Computed values

rev-vdW-DF2 predicts that Pt on the Nb site (Pt_{Nb}) in 1T-NbS2 (1-in-9 replacement) has a near-Fermi-level density of states (DOS, window half-width ≈ 0.4 eV) of 0.492 states/eV per atom. vdW-DF-cx predicts that monoclinic Au3AgSb (C2/c, #15) has a near-Fermi-level density of states (DOS, window half-width ≈ 0.4 eV) of 0.332 states/eV per atom. LDA gives K substituting for La in LaCu4In (F-43m) (1 in 4) a computed electronic gap between occupied and empty levels of 0.000 eV. PBEsol predicts that the (101) surface plane of tetragonal Ga4Mn2Sc (I4/mmm, #139) (11.9 Å thick layer) has a WF of 4.70 eV.